Calculated properties

crystal, symmetry, theory, result
SnCoGdH2, P63/mmc, DFT (r2SCAN), Gd atomic magnetic moment μ(Gd) 6.98 μB; Co atomic magnetic moment μ(Co) 0.43 μB
manganese tetrafluoroborate, C2/m, r2SCAN+U+rVV10, electron effective mass along b 13 m_0; me* at 14° from a 49 m_0
Ir4HfMg3, P4/mmm, DFT (r2SCAN), spectral reflectance R(λ) at 450 nm 51 %; spectral reflectance R(λ) at 550 nm 61 %; spectral reflectance R(λ) at 633 nm 57 %; spectral reflectance R(λ) at 650 nm 56 %
K2AuO2, I4/mmm, DFT (r2SCAN), net magnetic moment μ 0.00 μ_B/atom
NiCeGe, P63/mmc, DFT (r2SCAN), computed Eg^dir 0.10 eV
AgRu2Sc3, P4/mmm, DFT (r2SCAN), closest Sc–Ru contact distance 2.71 Å; closest Sc–Ag contact distance 2.98 Å
Fe9LaGe4, I4/mcm, DFT (r2SCAN), Ge quadrupolar coupling magnitude 28.5 MHz; frequency of the uppermost Ge NQR line 4.38 MHz
Sn3CuBa2, Fmmm, DFT (r2SCAN), average partial charge on barium by Bader partitioning 1.28 e; average partial charge on copper by Bader partitioning -0.39 e; average partial charge on tin by Bader partitioning -0.72 e
SnSrS2F, P4/nmm, DFT (r2SCAN), mean atomic volume 21.4 Å^3/atom
La4PdIn, F-43m, DFT (r2SCAN), La 5d partial density of states at the Fermi level per eV per La atom 1.01; La 4f partial density of states at the Fermi level per eV per La atom 0.11; Pd 4d partial density of states at the Fermi level per eV per Pd atom 0.14; In 5s partial density of states at the Fermi level per eV per In atom 0.030; In 5p partial density of states at the Fermi level per eV per In atom 0.45
ordered W0.75Mo0.25TeSe, P3m1, r2SCAN+rVV10 shifted to the HSE06 gap, refractive index n (λ → ∞) 3.75; ε∞ 14.1; real part of the complex refractive index at 589 nm 4.35; birefringence in the long-wavelength limit 0.769; refractive-index anisotropy at 589 nm 0.957; direct absorption edge (α = 1 μm⁻¹) 1.49 eV
Hf3C2As, P63/mmc, DFT (r2SCAN), number of electrons in occupied 5d states per Hf atom 2.9; number of electrons in occupied 2p states per C atom 3.4; occupied C 2p band center relative to the Fermi level -3.39 eV; number of electrons in occupied 4s states per As atom 1.5; occupied As 4s band center relative to the Fermi level -11.34 eV; number of electrons in occupied 4p states per As atom 3.7